Simulation summary

Calculations on Ba2MnSe3 (space group Cmcm) with HSE06 yield a calculated band gap of 2.51 eV.